DFT results

formula  system  theory  remark  thermodynamic threshold (T = 0 K) [eV]
gas-phase dissociative electron attachment e⁻ + Ga(hfac) → Ga⁻ + hfac  hfac: hexafluoroacetylacetonato  PBE0-D3(BJ)//ωB97X-D3(BJ)  not checked against measurements; an atom's spin-orbit lowering may be too small  4.22
electron-impact ion-pair formation from gas-phase GaH₂(NiPr₂) giving GaH(NiPr₂)⁺ and H⁻  -  B2GP-PLYP-D3(BJ)//ωB97X-D3(BJ)  not checked against measurements  8.72
gas-phase dissociative electron attachment e⁻ + NiCp(allyl) → Ni(allyl) + Cp⁻  -  B2GP-PLYP-D3(BJ)//ωB97X-D3(BJ)  not checked against measurements  2.49
gas-phase dissociative ionization e⁻ + SnCl3(NEt2) → SnCl2(NEt2) + Cl⁺ + 2 e⁻  -  PBE0-D3(BJ)//ωB97X-D3(BJ)  not checked against measurements  16.19
dissociative attachment process e + MoO₂H → O + Mo(O)H⁻ in the gas phase  -  r2SCAN-D4//ωB97X-D3(BJ)  not checked against measurements; a ground state's spin is unsure  5.39
gas-phase dissociative ionization e⁻ + MnMe(CO)3 → MnMe(CO)2 + CO⁺ + 2 e⁻  -  ωB97M-V//ωB97X-D3(BJ)  not checked against measurements; a ground state's spin is unsure  14.78
electron-impact ion-pair formation from gas-phase MoF₃Cl₂ giving MoF₂Cl₂⁺ and F⁻  -  ωB97M-V//ωB97X-D3(BJ)  not checked against measurements  9.45
dissociative attachment process e + CF₃CHFCHF₂ → F + CHF₂CHCF₃⁻ in the gas phase  parent molecule: 1,1,1,2,3,3-hexafluoropropane  PBE0-D3(BJ)//ωB97X-D3(BJ)  not checked against measurements  2.25